When tetragonal SrMnO2 (#123) is calculated with r2SCAN+rVV10, the net magnetic moment μ is 0.00 Bohr magnetons per atom. We ran r2SCAN+rVV10 on rhombohedral Fr2CsTe2 (#166) and found that its net magnetic moment μ is 0.00 Bohr magnetons per atom. When monoclinic LiAg(OH)2 (#12) is calculated with HSE06 hybrid DFT, the net magnetic moment μ is 0.00 Bohr magnetons per atom. We ran r2SCAN+rVV10 on monoclinic K2CoI4 (#11) and found that its net magnetic moment μ is 0.00 Bohr magnetons per atom.